Q: What does DFT-r2SCAN give for HfSnSi2O7 in C2 (remark: signs depend on the cell's orientation)?
A: The nonlinear optical coefficient d22 is 3.91 pm/V, the nonlinear optical coefficient d14 is -1.07 pm/V, the nonlinear optical coefficient d23 is 1.05 pm/V and the nonlinear optical coefficient d16 is -0.38 pm/V.

Q: What does DFT-r2SCAN give for PtGeS in Pca21 (remark: signs depend on the cell's orientation)?
A: The nonlinear optical coefficient d33 is -60.1 pm/V, the nonlinear optical coefficient d31 is 21.3 pm/V and the nonlinear optical coefficient d32 is 21.0 pm/V.

Q: What does DFT-r2SCAN give for ordered Mg0.25Cd0.75Te in Amm2 (remark: signs depend on the cell's orientation)?
A: The nonlinear optical coefficient d31 is 45.4 pm/V, the nonlinear optical coefficient d32 is -43.1 pm/V and the nonlinear optical coefficient d33 is -1.14 pm/V.

Q: What does DFT-r2SCAN give for SrGe4O9 in P321 (remark: signs depend on the cell's orientation)?
A: The nonlinear optical coefficient d11 is -0.15 pm/V.

Task: estimate the DFT-r2SCAN result for Ag2InBSe4 in I-4 (remark: signs depend on the cell's orientation).
Answer: nonlinear optical coefficient d31 -59.5 pm/V and nonlinear optical coefficient d14 -34.5 pm/V

Q: What does DFT-r2SCAN give for LaYZn2As2O2 in P4mm (remark: signs depend on the cell's orientation)?
A: The nonlinear optical coefficient d33 is 3.93 pm/V and the nonlinear optical coefficient d31 is -3.01 pm/V.

Q: What does DFT-r2SCAN give for MgAl4S7 in Pmn21 (remark: signs depend on the cell's orientation)?
A: The nonlinear optical coefficient d31 is 4.52 pm/V, the nonlinear optical coefficient d32 is 1.47 pm/V and the nonlinear optical coefficient d33 is 0.44 pm/V.

Q: What does DFT-r2SCAN give for SnB4O7 in Pmn21 (remark: signs depend on the cell's orientation)?
A: The nonlinear optical coefficient d32 is -2.00 pm/V, the nonlinear optical coefficient d31 is -1.80 pm/V and the nonlinear optical coefficient d33 is 0.57 pm/V.

Q: What does DFT-r2SCAN give for Ca2InGaO5 in Cmc21 (remark: signs depend on the cell's orientation)?
A: The nonlinear optical coefficient d32 is -2.22 pm/V, the nonlinear optical coefficient d33 is 0.67 pm/V and the nonlinear optical coefficient d31 is 0.42 pm/V.

Q: What does DFT-r2SCAN give for Ag2CdSiSe4 in I-42m (remark: signs depend on the cell's orientation)?
A: The nonlinear optical coefficient d14 is -20.8 pm/V.

Q: What does DFT-r2SCAN give for HfTi2Ni4Sb4 in I-42m (remark: signs depend on the cell's orientation)?
A: The nonlinear optical coefficient d14 is -59.8 pm/V.

Q: What does DFT-r2SCAN give for C6H15NO8 in P21 (remark: signs depend on the cell's orientation)?
A: The nonlinear optical coefficient d22 is -0.50 pm/V, the nonlinear optical coefficient d14 is 0.28 pm/V, the nonlinear optical coefficient d16 is -0.17 pm/V and the nonlinear optical coefficient d23 is 0.09 pm/V.